Simulation summary

HSE06 gives CaCu2S4V [#121] (under an applied pressure of 3 GPa) a magnetic moment of 0.12 μ_B/atom. r2SCAN gives GeO4Ti [#12] (C2/m ordering, 75% unlike pairs) a median of the optical transition energies of 7.356 eV and an energy difference ΔE with respect to the C2/m arrangement having 25% dissimilar-atom pairs of -10.36 meV per atom.